First-principles data

Task: estimate the r²SCAN result for hexagonal Tb$_{2}$MgNi$_{9}$Zn$_{3}$B$_{3}$ (No. 191) (remark: 4f moments left out).
Answer: net moment 0.00 μB/atom

Q: What does r²SCAN give for orthorhombic K$_{3}$Au$_{4}$Te$_{4}$ (No. 55)?
A: The net moment is 0.00 μB/atom.

Task: estimate the r²SCAN result for LaRh6As4 (P-6m2).
Answer: net moment 0.00 μB/atom

Q: What does r²SCAN give for triclinic InGa$_{6}$TcSi$_{8}$O$_{28}$ (No. 1) (remark: the magnetic order is undecided)?
A: The net moment is 0.05 μB/atom.

Task: estimate the r²SCAN result for Ir2CuB (P-6m2).
Answer: net moment 0.00 μB/atom

Q: What does r²SCAN give for orthorhombic Pb$_{2}$InTe$_{2}$I (No. 63)?
A: The net moment is 0.00 μB/atom.

Task: estimate the r²SCAN result for rhombohedral Tl$_{2}$Zn$_{3}$Mo$_{6}$O$_{16}$ (No. 166).
Answer: net moment 0.00 μB/atom

Q: What does r²SCAN give for trigonal CsY$_{2}$Si$_{2}$Te$_{2}$ (No. 164)?
A: The net moment is 0.00 μB/atom.

Q: What does r²SCAN give for tetragonal NaMn$_{3}$Ir$_{2}$As (No. 129)?
A: The net moment is 0.00 μB/atom.

Q: What does r2SCAN+rVV10 give for orthorhombic Ge$_{2}$AsTe$_{3}$ (No. 71)?
A: The net moment is 0.00 μB/atom.

Q: What does GGA-PBEsol give for cubic NaMg$_{3}$InTe$_{5}$ (No. 198)?
A: The net moment is 0.00 μB/atom.

Q: What does r2SCAN+rVV10 give for tetragonal AgGaTe$_{2}$ (No. 115)?
A: The net moment is 0.00 μB/atom.

Task: estimate the r2SCAN+D3 result for Sr6C (Pnma) (remark: the magnetic order is undecided).
Answer: net moment 0.04 μB/atom

Task: estimate the r²SCAN result for Na2Hf2As2O (I4/mmm).
Answer: net moment 0.00 μB/atom

Q: What does r²SCAN give for tetragonal Fe$_{5}$Ge$_{2}$As$_{2}$ (No. 84)?
A: The net moment is 0.00 μB/atom.

Task: estimate the r2SCAN+rVV10 result for monoclinic Pb$_{35}$Bi$_{2}$Ti$_{11}$O$_{72}$ (No. 6).
Answer: net moment 0.00 μB/atom

Q: What does r²SCAN give for rhombohedral Ca$_{6}$MgCu$_{22}$ (No. 160)?
A: The net moment is 0.00 μB/atom.

Task: estimate the r2SCANh result for SrZn15SeS15 (Pmc21).
Answer: net moment 0.00 μB/atom

Task: estimate the r²SCAN result for orthorhombic ScRu$_{2}$B$_{2}$ (No. 70).
Answer: net moment 0.00 μB/atom

Task: estimate the r²SCAN result for orthorhombic ThCo$_{3}$ (No. 62).
Answer: net moment 0.95 μB/atom

Q: What does r2SCAN+rVV10 give for orthorhombic Cu$_{2}$CdSiS$_{4}$ (No. 62)?
A: The net moment is 0.00 μB/atom.

Task: estimate the r²SCAN result for orthorhombic ZrVIr (No. 38).
Answer: net moment 0.00 μB/atom

Q: What does r²SCAN give for cubic Zr$_{3}$In (No. 223)?
A: The net moment is 0.00 μB/atom.

Q: What does r2SCAN+rVV10 give for tetragonal Sr$_{9}$Bi$_{2}$Te$_{6}$ (No. 115)?
A: The net moment is 0.00 μB/atom.